crystal  system  theory  remark  transition-state energy relative to the separately adsorbed reactants [eV]
the reaction acac* + O* → CH3C(O)CC(CH3)O* + OH* on Mo(110)  acac: acetylacetonate  optB88-vdW//rev-vdW-DF2  the same calculation in rev-vdW-DF2 missed its lab check  1.69
conversion of adsorbed CCHCCH$_2$O and adsorbed oxygen into adsorbed CCHCCHO and adsorbed OH on Ru(10-11)  -  optB88-vdW//rev-vdW-DF2  the same calculation in rev-vdW-DF2 missed its lab check  1.62